{"formula": "Si(100)-(2×1), with one H on each dimer atom versus amorphous Si3N4 with 4.3 NH2 and 4.3 NH per nm²", "case": "initial uptake of bis(acetylacetonato)dioxomolybdenum with no inhibitor, P_prec = 10 Pa", "xc": "transition-state theory on optB88-vdW//r2SCAN+rVV10 (no better than guessing on published processes)", "remark": "r2SCAN+rVV10 missed its lab check on sticking probabilities; first steps on ideal surfaces, not a film's selectivity; one patch of a glass that a learned potential made; the limits are for a further step that takes 1 s or no time; the slab has a lower form; this approach missed its lab check on selectivity; uptake on Si3N4 may be too low", "lower bound on log10 of the ratio of the uptake rate on H-terminated Si to that on Si₃N₄ at 350 °C": -4.3, "upper bound of log₁₀ of the uptake rate on hydrogen-terminated silicon relative to Si₃N₄ at 350 °C": -2.0}